Calculated properties

formula; symmetry; theory; distance to the next valence band [eV]
C5H5BrClN; Pca21, orthorhombic; r2SCAN+rVV10; 0.00